formula	space group	system	theory	remark	result
RuIr(001) surface	Pmma, No. 51	4.7 Å thick film	PBEsol+DMFT	-	calculated bandgap 0.00 eV
Ga<sub>4</sub>AlP<sub>3</sub>Sb<sub>2</sub>(010) surface	Cm, No. 8	6.1 Å thick film	HSEsol+SOC	-	electron affinity (EA) 4.77 eV
LiNbIrAl	F-43m, No. 216	-	DFT-r2SCAN	doubtful: the gap is so narrow that the bands may be inverted	average electron effective mass 0.26 m_e
Sc<sub>2</sub>NbPt<sub>9</sub>	P4/mmm, No. 123	-	DFT-PBEsol	-	a 3.953 Å; c-axis length 11.86 Å
BaMn2C2	I4/mmm	(100) surface, 8.9 Å film	DFT (LDA)	-	total magnetic moment per atom 0.36 μB per atom
W<sub>6</sub>IrAl	Pm-3, No. 200	Hg substitutional on Al (HgAl), substituted fraction x = 1/4	rMGGAC	-	DOS near E<sub>F</sub> (about ±0.4 eV) 0.721 states/eV per atom
WMo2ReS8	Cm	two-dimensional structure, 2-layer slab	rev-vdW-DF2	-	work function φ 4.33 eV
La<sub>2</sub>Ag<sub>4</sub>ZnAl<sub>3</sub>	C222, No. 21	Ge substitutional on Al (GeAl) (4-fold site), substituted fraction x = 1/9	r2SCAN+D3(BJ)-ATM+SOC	-	DOS near E<sub>F</sub> (about ±0.4 eV) 0.581 states/eV per atom
K2Li2RhO4	C2/m	Na substituting for Li, 25% Na	optB86b-vdW	-	total spin magnetic moment of the cell 2 Bohr magnetons; maximum local spin moment 0.579 Bohr magnetons
HfZr<sub>2</sub>Ti<sub>2</sub>N<sub>5</sub>	Immm, No. 71	-	DFT-PBEsol	-	θ<sub>D</sub>^el 687.1 K
Li4Si2Se5S	Cm	-	PET-OMAD-S (machine-learned potential)	-	volume per atom 22.0 A^3/atom
Ga<sub>3</sub>AlB<sub>4</sub>N<sub>8</sub>	P3m1, No. 156	Hg substitutional on B (HgB) (site 1 of 4), 25% Hg doping	DFT (LDA)	doubtful	total spin magnetic moment of the cell 0.000 Bohr magnetons; maximum local spin moment 0.000 Bohr magnetons
BeCu<sub>2</sub>Br<sub>4</sub>(100) surface	I-42m, No. 121	5.6 Å thick film	DFT-r2SCAN	-	electron affinity (EA) 2.86 eV
ZrTiSe<sub>2</sub>Te<sub>2</sub>	Pm, No. 6	2D sheet, 2 ML	vdW-DF2	-	work function φ 5.33 eV
Sr2PdIn2	-	(001) film, about 11 Å thick (on the ordered crystal's own axes), with Sn for the outermost In	DFT-r2SCAN	-	work function φ 3.15 eV
Pt<sub>5</sub>PdZn<sub>2</sub>	Pbam, No. 55	Cd substitutional on Zn (CdZn), substituted fraction x = 1/8	DFT-PBEsol	-	substitution energy E<sub>sub</sub> 0.59 eV
TiAgScSe4	Imma	-	DFT-PBEsol	-	E<sub>form</sub> -1.08 eV atom⁻¹
Zr<sub>4</sub>CoIrPt<sub>2</sub>Cu<sub>4</sub>Al<sub>4</sub>	I-42m, No. 121	-	r2SCAN+rVV10	-	E<sub>form</sub> -0.66 eV atom⁻¹
Ba<sub>8</sub>IrO<sub>2</sub>	P-1, No. 2	neutral vacant Ba site (VBa) (4-fold site), 33-atom supercell	DFT-PBEsol	-	DOS near E<sub>F</sub> (about ±0.4 eV) 0.892 states/eV per atom
Na2ScSbSe2S2	P2/m	-	SG4	-	volume per atom 22.5 A^3/atom
Ba2Pt3PdGa4	C222	neutral Ga vacancy (site 2 of 3), 30-atom cell, from the pure elements	DFT-HSE06	doubtful: it includes the strain energy of another functional's geometry	E<sub>form</sub> 1.50 eV
CdZn2S3	Imm2	(100) surface, 5.8 Å film	DFT-PBEsol	-	valence band maximum below the vacuum level 5.94 eV
sphalerite (zinc sulfide)	-	Co substitutional on Zn (CoZn), 25% Co doping	DFT-HSE06	-	total spin magnetic moment of the cell 3 Bohr magnetons; maximum local spin moment 2.596 Bohr magnetons
1:2 ordered perovskite barium cobalt tantalate	-	Sn substitutional on Ta (SnTa), substituted fraction x = 1/4	DFT-r2SCAN	-	a 5.765 Å; c-axis length 7.095 Å; ⟨d<sub>NN</sub>⟩ (dopant site, 6-fold coordination) 2.071 Å; lattice volume change on a per-atom basis -0.455 %